Simulation summary

Hf2PbC (space group P63/mmc), (11-20) surface, 6.7 Å film by HSE (remark: doubtful: it includes the strain energy of another functional's geometry) => surface energy γ 2.0 J m-2
BaGa$_{5}$ intermetallic (space group P6/mmm, no. 191), (10$\bar{1}$0) facet, slab thickness = 7.9 Å by r²SCAN => surface energy γ 0.5 J m-2
Ta$_{5}$W intermetallic (space group Cmmm, no. 65), (010) facet, slab thickness = 13.8 Å by vdW-DF (remark: doubtful: it includes the strain energy of another functional's geometry) => surface energy γ 2.5 J m-2
GdCu2Ge2 (space group I4/mmm), (100) surface, 4.0 Å film by r²SCAN (remark: doubtful: it includes the strain energy of another functional's geometry) => surface energy γ 1.4 J m-2
V8Ni (space group I4/mmm), (100) surface, 13.0 Å film by GGA-PBEsol (remark: doubtful: the cells may be in different spin or electronic states, so their differences needn't come from the stated change) => surface energy γ 3.2 J m-2
PdAu$_{6}$In$_{2}$ intermetallic (space group C2/m, no. 12), (100) facet, slab thickness = 8.9 Å by TM (remark: doubtful: it includes the strain energy of another functional's geometry) => surface energy γ 1.3 J m-2
TiNb$_{2}$CN$_{2}$ (space group I4/mmm, no. 139), (110) facet, slab thickness = 4.3 Å by HSE (remark: doubtful: it includes the strain energy of another functional's geometry) => surface energy γ 1.5 J m-2
Sc$_{5}$IrIn$_{4}$ intermetallic (space group P4/mmm, no. 123), (110) facet, slab thickness = 8.9 Å by MACE-MPA-0 (machine-learned potential) => surface energy γ 1.0 J m-2
Bi$_{3}$Te$_{2}$Se$_{2}$ (space group C2/m, no. 12), (110) facet, slab thickness = 8.3 Å by HSE (remark: doubtful: it includes the strain energy of another functional's geometry) => surface energy γ 0.2 J m-2
Sc3Se2S (space group Immm), (100) surface, 9.4 Å film by r²SCAN+SOC => surface energy γ 1.0 J m-2
Ca$_{5}$Mg intermetallic (space group P4/mmm, no. 123), (110) facet, slab thickness = 5.6 Å by r²SCAN => surface energy γ 0.5 J m-2
L12 TaRh3 (space group Pm-3m), (111) surface, 17.8 Å film by r²SCAN => surface energy γ 2.6 J m-2
Y$_{2}$Au$_{2}$Bi intermetallic (space group P4/mbm, no. 127), (100) facet, slab thickness = 3.9 Å by r²SCAN => surface energy γ 0.9 J m-2
WFe$_{2}$Al intermetallic (space group P4/mmm, no. 123), (110) facet, slab thickness = 16.1 Å by optB86b-vdW (remark: doubtful: it includes the strain energy of another functional's geometry) => surface energy γ 2.7 J m-2
IrCo (space group R-3m), (0001) surface, 8.3 Å film by r²SCAN => surface energy γ 1.7 J m-2
MgNiSn$_{2}$ intermetallic (space group Cmmm, no. 65), (100) facet, slab thickness = 4.6 Å by HSE (remark: doubtful: it includes the strain energy of another functional's geometry) => surface energy γ 0.8 J m-2
TaMo2B2 (space group P4/mbm), (100) surface, 6.1 Å film by r²SCAN => surface energy γ 3.1 J m-2
Ti3Al (space group P63/mmc), (10-10) surface, 9.9 Å film by LDA (remark: doubtful: it includes the strain energy of another functional's geometry) => surface energy γ 2.3 J m-2
AuCuIn intermetallic (space group I4/mmm, no. 139), (001) facet, slab thickness = 20.4 Å by PET-MAD-S 1.6 (machine-learned potential) => surface energy γ 0.7 J m-2
InAsF6 (space group R-3), (11-20) surface, 7.6 Å film by r²SCAN => surface energy γ 0.1 J m-2
Bi$_{2}$SeO$_{6}$ (space group Ccce, no. 68), (110) facet, slab thickness = 5.3 Å by LDA (remark: doubtful: it includes the strain energy of another functional's geometry) => surface energy γ 0.4 J m-2
WPt$_{3}$Cu$_{2}$ intermetallic (space group P4/mmm, no. 123), (110) facet, slab thickness = 7.8 Å by HSE (remark: doubtful: it includes the strain energy of another functional's geometry) => surface energy γ 2.2 J m-2
RuPtZnAl intermetallic (space group F$\bar{4}$3m, no. 216), (110) facet, slab thickness = 4.2 Å by PET-MAD-S 1.6 (machine-learned potential) => surface energy γ 2.0 J m-2
C40 VSi2 (space group P6422), (11-20) surface, 7.6 Å film by GGA-PBEsol => surface energy γ 2.5 J m-2